First-principles data

crystal	case	functional	remark	result
hexagonal GaN	P$_{N}$–F$_{i}$ pair, charge 0, spin 1/2, about Cs symmetry, nucleus: Ga with 3 N at 1.94 Å and 1 P at 2.25 Å, 2.25 Å from the atom with the most spin, mean of 2 alike	HSE06	this charge is never the stable one; the isotropic part lacks core polarization	isotropic hf interaction constant a of ⁶⁹Ga -12.0 MHz; Ga-69 dipolar hyperfine constant A$_{dip}$ (A∥ = A$_{iso}$ + 2A_dip) 2.76 MHz
lone Ti atom on a substrate-free pristine 1H-TaS$_2$ single layer	-	r2SCAN+rVV10 on rev-vdW-DF2 geometries	this method missed its lab check; noisy, as this method makes the sheet falsely magnetic	maximum binding energy over all sites, relative to the free atom (positive = bound) 5.79 eV; transition-state energy for penetration relative to the free atom -1.95 eV
single gas-phase pair of neutral K and Au atoms	lowest-lying state found, measured from the free-atom dissociation limit	scalar-relativistic r2SCAN	not checked against measurements	interatomic potential energy U(r) at r = 0.3 Å 8622.5 eV; interatomic potential energy U(r) at r = 0.35 Å 5799.2 eV; interatomic potential energy U(r) at r = 0.4 Å 4009.2 eV; interatomic potential energy U(r) at r = 0.45 Å 2835.5 eV; interatomic potential energy U(r) at r = 0.5 Å 2057.2 eV; interatomic potential energy U(r) at r = 0.6 Å 1156.7 eV
single gas-phase pair of neutral V and Re atoms	lowest-lying state found, measured from the free-atom dissociation limit	scalar-relativistic CCSD(T)	not checked against measurements; lacks spin-orbit coupling, which matters here; less sure, as one determinant describes the pair poorly	interatomic potential energy U(r) at r = 1.8 Å -2.733 eV